We ran r²SCAN on CaOs2P2 (space group I4/mmm) and found that its plasma energy is 4.07 eV, its rms band velocity at the Fermi level is 6.30 ×10⁵ m/s, its ρλ is 19.0 ×10⁻¹⁶ Ω m², its ω_p,min is 3.77 eV, its plasma frequency along the direction where it is highest is 4.60 eV and its best-axis ρλ is 14.5 ×10⁻¹⁶ Ω m².

When Ca2HoO6Sb (space group R3) is calculated with HSE06 (remark: 4f levels left out), the theoretical smallest valence-to-conduction band separation at the same k-point is 5.83 eV, the bandgap calculated with spin–orbit coupling (SOC) is 5.57 eV and the theoretical E_g^dir (with SOC) is 5.82 eV.